r²SCAN run on RuIr₃O₈ in #71 finished: magnetic moment at the Ru site = 0.49 Bohr magnetons